* amorphous mixed oxide of indium, gallium and zinc in the atomic proportions 1:4:1, O atom (bonded to 3 Ga at 1.79 to 2.08 Å), pristine, quenched model 1: r2SCAN with semicore states (remark: such values missed their lab check; a learned potential made the glass) C_Q (e²qQ/h) of ¹⁷O 4.35 MHz
* amorphous Al2O3 with 7.2×10¹⁴ OH/cm², reaction OctPO3H2 → C8H18O3P* + H* (by O-H scission; OctPO3H2 = octylphosphonic acid), 2.22 nm² supercell, gas pressure 10 Pa: transition-state theory on rev-vdW-DF2//r2SCAN+rVV10 (remark: this method missed its lab check on sticking probabilities; one patch of a glass that a learned potential made; other bonds change too; the slab has a lower form) log10(k_rev/s⁻¹) at 250 °C 8.2
* Si(111):H with one H per top Si, etch step (*Si)3SiH + H2O(g) + H2O(g) → (*Si)3Si(OH) + H2(g) + H2O(g) (H2O replacing H, with a second H2O as the proton's relay), in-plane supercell area: 1.15 nm2: rev-vdW-DF2//r2SCAN+rVV10 (remark: r2SCAN+rVV10 missed its lab check on barriers) reaction barrier with respect to the adsorbed reactant 1.12 eV, relative energy of the transition state, with the separated reactants as zero 0.68 eV, reverse reaction barrier with the products still adsorbed 1.58 eV, overall barrier height with desorption, max(E_j − E_i) for state j after state i 1.12 eV
* reaction SiH2I2* → SiHI2* + H* on Si-terminated CoSi2(111) precovered with 4.0 (Cp) per nm², periodic surface cell of 1.49 square nanometres: rev-vdW-DF2 (remark: not checked against measurements; the layer rearranges into a higher form than its reference, and a lower one may exist) reaction energy E_rxn, non-interacting separate adsorbates 0.31 eV
* interstitial hydrogen near the interface between amorphous HfO2 and the underlying amorphous InGaZnO4, within amorphous InGaZnO4, 5.4 Å off interface 2, attached to 1 O in charge state q = +1, to 1 O in charge state q = -1: r²SCAN (remark: one site in one model; the H stays a proton, with its electrons on the stack's own atoms; its depth differs with its charge; the same calculation in HSE06 missed its lab check) effective correlation energy U (negative for negative-U behavior), charge state 0 -1.80 eV
* amorphous In-Ga-Zn oxide (In:Ga:Zn = 1:3:2), O atom (bonded to 3 Ga; 2.63 Å from the defect) at interstitial H (charge -1; as a hydroxyl; nearest metals Zn at 2.4 Å, In at 2.7 Å, Ga at 2.7 Å, Zn at 2.7 Å and In at 2.8 Å): r²SCAN (remark: such values missed their lab check; a learned potential made the glass; metals trap two of the electrons, and in HSE06 such forms are almost never as stable as charge +1; includes a lasting rearrangement of the glass) C_Q (e²qQ/h) of ¹⁷O 5.54 MHz, quadrupolar asymmetry 0.16
* rhombohedral bismuth telluride (space group R-3m), Cr_Bi: HSE06 minimum Cr–Te interatomic distance in charge state 0 2.80 Å, off-center distance of the Cr dopant, charge state 0 0.32 Å, minimum Cr–Te interatomic distance in charge state -1 2.85 Å, off-center distance of the Cr dopant, charge state -1 0.21 Å
* Ta (space group Im-3m), Ni on Ta's site: r²SCAN net Bader charge of nickel -0.93 e, Ni magnetic moment 0.0 μ_B, defect relaxation volume -7.4 Å3, d_min(Ni-Ta) 2.82 Å
* amorphous mixed oxide of indium, gallium and zinc in the atomic proportions 3:2:1, In atom (with a share of the trapped electrons; neighbours O at 2.15, 2.22, 2.26, 2.27 and 2.30 Å; nearest metal In at 2.81 Å; 2.7 Å from the defect) at interstitial H (charge -1; as a hydroxyl; nearest metals Zn at 2.3 Å, Ga at 2.5 Å, In at 2.7 Å, In at 2.7 Å and In at 2.7 Å): r²SCAN (remark: such values missed their lab check, which had only other elements; a learned potential made the glass; it may ionize in a larger cell; metals trap two of the electrons, and in HSE06 such forms are almost never as stable as charge +1; includes a lasting rearrangement of the glass) ¹¹⁵In NMR quadrupolar coupling parameter C_Q 165 MHz, quadrupolar asymmetry 0.46
* bixbyite indium(III) oxide (space group Ia-3), H_O, q = +1: PBEsol (remark: rough, as an atom is too loosely held to be harmonic) bond-stretching force constant k between H and its nearest In neighbor 0.9 eV/Å², radial H–In force constant k_r (2nd closest neighbouring In atom) 0.0 eV/Å², H–In stretching force constant for the 3rd nearest In atom -0.4 eV/Å², H–In stretching force constant for the 4th nearest In atom -0.8 eV/Å²
* CH3OH adsorbed on Mo(110) precovered with 2.7 CH2CHCH2 per nm², 1.12 nm² cell: RPBE//rev-vdW-DF2 (remark: the same calculation in rev-vdW-DF2 missed its lab check on clean surfaces) E_ads (negative if bound) 0.03 eV, change in adsorbate binding energy from the clean surface (positive = weakened, negative = strengthened) 0.30 eV
* 1T-HfS2 (space group P-3m1), Ge on S's site: HSE06 (remark: not converged with the cell's size) (4+/0) CTL above the VBM 1.23 eV, (4+/0) CTL below the CBM 0.60 eV